Q: What does PBEsol give for chalcopyrite cadmium germanium arsenide (ε_biax = -0.75% in the (110) plane)?
A: The perpendicular strain ε_⊥ along the (110) normal is 0.576 %.